At the r²SCAN level, Cu5SnAs (space group P4/mmm, #123) shows a mean Bader charge (Cu) of 0.09 e, a mean Bader charge (Sn) of 0.13 e and a mean Bader charge (As) of -0.55 e. At the r2SCAN + spin-orbit coupling level, C12H13BrO2 (space group C2, #5) shows a valence spin splitting of 3 meV and a conduction spin splitting of 0.00 meV. At the r²SCAN level, Sr3Sc2O5Cl2 (space group I4/mmm) shows a formation energy of -3.37 eV/atom. At the r²SCAN level, Rh2PtAl3 (space group P4/mmm, #123) shows a volume of 13.6 Å³/atom.